DFT results

formula  system  theory  remark  result
La-for-Hf substitution in a monoclinic HfO2(010) stack with TiN(001) electrodes on both sides  10.6 Å from the electrode's outer plane at interface 1, in the monoclinic HfO2, at a site bonded to 7 O, 9.4×10¹³ per cm²  HSE06  one site in one model; a hybrid's energy for a metal is a doubtful reference; not checked against measurements  energy to form the defect with electrons exchanged at the electrode Fermi level and atoms with dhcp lanthanum and hcp hafnium 0.68 eV
an O vacancy in a stack of amorphous Al2O3 between TiN(001) electrodes  2.0 Å from the electrode's outer plane at interface 2, at a site bonded to 2 Al + 1 Ti, 8.6×10¹³ per cm²  LAK  one site in one model; not checked against measurements  defect formation energy, EF set by the metal electrode, μ from the total energy of the O2 molecule 6.05 eV; energy change for transferring the O from this site into the electrode in place of an inner N, which shifts towards or into the interface (negative when favourable) 6.62 eV; E_scav(O), this site → pre-existing V_N in the electrode (negative = exothermic) 1.56 eV; ΔE_seg of O from this site to the nearer interface (negative = favourable) 1.37 eV
V_O defect in the W(110)–m-HfO2(010)–W(110) sandwich  1.3 Å from the electrode's outer plane at interface 2, at a site bonded to 1 Hf + 3 W, 9.4×10¹³ per cm²  PBEsol  one site in one model; includes a wider rearrangement of the stack; not checked against measurements  defect formation energy, EF set by the metal electrode, μ from the total energy of the O2 molecule 4.50 eV; scavenging energy for moving this site's O to an interstitial site inside the electrode (negative = favourable) 4.56 eV; ΔE_seg of O from this site to the nearer interface (negative = favourable) 0.21 eV
V_O in a TaN(001)/a-HfO2/TaN(001) stack  2.1 Å from the electrode's outer plane at interface 1, at a site bonded to 3 Hf + 1 Ta, 8.0×10¹³ per cm²  PBEsol  one site in one model; not checked against measurements  defect formation energy, EF set by the metal electrode, μ from the total energy of the O2 molecule 6.08 eV; scavenging energy for moving this site's O to an interstitial site inside the electrode (negative = favourable) 5.38 eV; E_scav(O), this site → pre-existing V_N in the electrode (negative = exothermic) 3.87 eV; ΔE_seg of O from this site to the nearer interface (negative = favourable) 1.14 eV
Y on Al's site in a stack of amorphous Al2O3 between Mo(110) electrodes with 6.2 more O per nm²  2.4 Å from the electrode's outer plane at interface 1, at a site bonded to 5 O, 8.9×10¹³ per cm²  PBEsol  one site in one model; not checked against measurements  formation energy at the electrode's Fermi level (against hcp Y and fcc Al) -0.85 eV
F_O substitutional defect in the TiN(001)/m-ZrO2(010)/TiN(001) heterostructure with 5.5 O/nm² in excess  10.0 Å from the electrode's outer plane at interface 1, in the monoclinic ZrO2, at a site bonded to 3 Zr, 9.2×10¹³ per cm²  HSE06  one site in one model; not checked against measurements  defect formation energy for electrons exchanged with the electrode Fermi level, with respect to F2 and O2 molecules -0.16 eV
Al on Hf's site in a stack of monoclinic HfO2(010) between Mo(110) electrodes  2.9 Å from the electrode's outer plane at interface 1, at a site bonded to 1 Mo + 5 O, 9.4×10¹³ per cm²  HSE06  one site in one model; includes another atom's leaving its site; a hybrid's energy for a metal is a doubtful reference; not checked against measurements  E_f(EF = electrode Fermi level) vs. fcc Al and hcp Hf 1.36 eV
O on N's site in a stack of amorphous SiO2 between TiN(001) electrodes with 1.7 more O per nm²  in the electrode's outer plane at interface 1, at a site bonded to 5 Ti, 8.6×10¹³ per cm²  LAK  one site in one model; not checked against measurements  defect formation energy for electrons exchanged with the electrode Fermi level, with respect to O2 and N2 molecules -2.24 eV
N_i in the W(110)/a-SiO2/W(110) stack with 1.8 excess O per nm²  1.3 Å from the electrode's outer plane at interface 1, 8.8×10¹³ per cm²  LAK  one site in one model; not checked against measurements  defect formation energy, EF set by the metal electrode, μ from the total energy of the N2 molecule -1.54 eV
F_O in orthorhombic Hf0.5Zr0.5O2 between TiN(111) electrodes with 5.6 extra O per nm²  3.8 Å from the electrode's outer plane at interface 1, in the orthorhombic Hf0.5Zr0.5O2, at a site bonded to 2 Hf + 1 Zr, 6.3×10¹³ per cm²  LAK  one site in one model; not checked against measurements  defect formation energy for electrons exchanged with the electrode Fermi level, with respect to F2 and O2 molecules 1.13 eV
O vacancy in an O-enriched stack of amorphous SiO2 between Mo(110) electrodes, 1.8 extra O per nm²  3.6 Å from the electrode's outer plane at interface 2, in the amorphous SiO2, at a site bonded to 2 Si, 8.9×10¹³ per cm²  r2SCAN  one site in one model; includes a wider rearrangement of the stack; not checked against measurements  defect formation energy, EF set by the metal electrode, μ from the total energy of the O2 molecule 5.27 eV; scavenging energy for moving this site's O to an interstitial site inside the electrode (negative = favourable) 4.31 eV
V_O in a TiN(001)/a-Ta2O5/TiN(001) stack  3.9 Å from the electrode's outer plane at interface 1, in the amorphous Ta2O5, at a site bonded to 2 Ta, 8.6×10¹³ per cm²  HSE06  one site in one model; not checked against measurements  defect formation energy, EF set by the metal electrode, μ from the total energy of the O2 molecule 5.41 eV; energy change for transferring the O from this site into the electrode in place of an inner N, which shifts towards or into the interface (negative when favourable) 6.29 eV; E_scav(O), this site → pre-existing V_N in the electrode (negative = exothermic) 1.24 eV; ΔE_seg of O from this site to the nearer interface (negative = favourable) 2.12 eV
O vacancy in a stack of monoclinic HfO2(001) sandwiched between Ti3AlC(001) electrodes  7.4 Å from the electrode's outer plane at interface 1, in the monoclinic HfO2, at a site bonded to 3 Hf, 7.5×10¹³ per cm²  HSE06  one site in one model; includes a false magnetism of the electrode; not checked against measurements  defect formation energy, EF set by the metal electrode, μ from the total energy of the O2 molecule 6.55 eV; scavenging energy for moving this site's O to an interstitial site inside the electrode (negative = favourable) 2.56 eV; E_scav(O), this site → pre-existing V_C in the electrode (negative = exothermic) 1.29 eV; ΔE_seg of O from this site to the nearer interface (negative = favourable) 1.19 eV
one F atom replacing O in the W(001)/o-Hf0.5Zr0.5O2/W(001) structure  2.2 Å from the electrode's outer plane at interface 2, at a site bonded to 1 W + 2 Zr, 7.5×10¹³ per cm²  r2SCAN  one site in one model; includes a wider rearrangement of the stack; not checked against measurements  defect formation energy for electrons exchanged with the electrode Fermi level, with respect to F2 and O2 molecules 0.19 eV
N on O's site in a stack of amorphous Al2O3 between TaN(001) electrodes with 4.8 more O per nm²  8.8 Å from the electrode's outer plane at interface 1, in the amorphous Al2O3, at a site bonded to 3 Al, 8.0×10¹³ per cm²  HSE06  one site in one model; a lone defect's would differ; not checked against measurements  defect formation energy for electrons exchanged with the electrode Fermi level, with respect to N2 and O2 molecules 4.29 eV